Formula & Symmetry & System & Method & Remark & Result \\
\hline
WZn6 & Fm-3m & neutral W vacancy, 28-atom cell, Zn-rich & DFT (r2SCAN) & - & E_f 2.49 eV \\
Ru₂TaVO₈ & Imm2, no. 44 & - & DFT (r2SCAN) & - & D(E) averaged from about 0.4 eV below to about 0.4 eV above EF 0.427 states/eV per atom; Hill-averaged shear modulus GH 102.2 GPa; isotropic Young's modulus in the Voigt–Reuss–Hill (VRH) scheme 271.2 GPa; Γ-point frequency of the computational cell's topmost phonon branch 784.6 cm-1; isotropic Poisson ratio (VRH) 0.327; longitudinal wave speed cL in a polycrystal 7.338 km/s \\
CsLuTe₂ (112̄0) surface & R3̄m, no. 166 & film thickness 6.6 Å & hybrid DFT (HSE06) & - & calculated electronic band gap 1.88 eV \\
A15 Ta₃Sn & - & - & hybrid DFT (HSE06) & - & D(E) averaged from about 0.4 eV below to about 0.4 eV above EF 0.770 states/eV per atom \\
LaPt2Zn4 & P42/mnm & (001) surface, 10.5 Å film & DFT (r2SCAN) & - & mean distance to the closest neighbouring atom 2.616 Å; slab thickness d between the centres of the outermost atoms 8.386 Å; shortest nearest-neighbor distance 2.539 Å \\
double perovskite LiLa₂NbO₆ & - & - & SevenNet-l3i5+D3(BJ) (machine-learned potential) & - & Hill-averaged shear modulus GH 48.72 GPa; isotropic Young's modulus in the Voigt–Reuss–Hill (VRH) scheme 126.3 GPa; isotropic Poisson ratio (VRH) 0.296; longitudinal wave speed cL in a polycrystal 5.269 km/s; transverse sound velocity vt of the polycrystalline aggregate 2.834 km/s; θD from elastic constants 401.0 K \\
Rh₄Pt₅ (100) surface & I4/mmm, no. 139 & film thickness 8.2 Å & DFT (r2SCAN) & - & WF 4.76 eV \\
InAl₅P₅Sb & Cm, no. 8 & V_{P}× center (site 3 of 5), 36-atom cell, chemical potentials of the pure elements & hybrid DFT (HSE06) & doubtful: it includes the strain energy of another functional's geometry & E_f 4.49 eV \\